r2SCAN meta-GGA predicts that Sn₂Pb₃SeTe₄ (space group #139) has a volume of 32.8 Å³/atom.
DFT-LDA predicts that Cu3N (space group Pm-3m) has a computed widest gap near the Fermi level of 0.221 eV and a computed gap between filled and empty levels of 0.221 eV. In experiments on Cu3N (Pm-3m), the optical gap is 1.92 eV (anti-ReO3, UV-vis absorption).
vdW-DF-cx predicts that the Pt₂La₃Si₄ (110) surface (space group #12) (7.8-Å-thick slab) has a work function of 3.24 eV.
r2SCAN-L gives a neutral missing cesium atom (V_Cs) (next to 4 As, 4 Ca, 4 Cs and 2 P) in Ca₂Cs₂PAs (space group #99) (48-atom simulation cell, with respect to the elemental phases) (remark: doubtful: it includes the strain energy of another functional's geometry) a formation energy of 1.90 eV.
HSE06 hybrid DFT predicts that the Rh2O3(II)-type iron(III) oxide (100) surface (3.4-Å-thick slab) (remark: doubtful: it includes the strain energy of another functional's geometry) has a surface energy of 1.11 J/m2. In experiments on Fe2O3 (R-3c), the mean surface energy is 1.35 J/m² (300 K).
r2SCAN meta-GGA gives nitrogen incorporated on the phosphorus sublattice (N_P) (site 4 of 4) in Al₃In₃P₄As₂ (space group #156) (1-in-12 replacement) a substitution energy of 0.46 eV.
TM gives lead incorporated on the bismuth sublattice (Pb_Bi) (12-fold site) in Bi₅GaBa₂ (space group #107) (1-in-20 replacement) (remark: doubtful) a density of states within about 0.4 eV of the Fermi level of 0.487 states/eV per atom.
r2SCAN+D4 predicts that a neutral Cd-on-Sb antisite in La2Cd2PSbO2 (space group P4mm) (32-atom cell, from the pure elements) (remark: doubtful: it includes the strain energy of another functional's geometry) has a formation energy of 1.89 eV.